Calculated properties

Task: estimate the derived from r2SCAN and from AFQMC on cohesion (with the RPA's size correction) result for InAl2N3 (Cmc21, #36).
Answer: cohesive energy per unit volume (AFQMC) 0.4366 eV/Å³

Q: What does derived from r2SCAN and from AFQMC on cohesion (with the RPA's size correction) give for NaGaP (C2/m, #12)?
A: The cohesive energy per unit volume (AFQMC) is 0.1404 eV/Å³.